[DFT (PBE)] RbPt₃B₂ (space group P6/mmm, No. 191): average volume per atom = 15.3 Å³ per atom